Simulation summary

ordered Ga0.4Al0.6 (space group C2/m), (010) surface plane, 7.4-Å-thick slab by r²SCAN -> vacuum work function 4.1 eV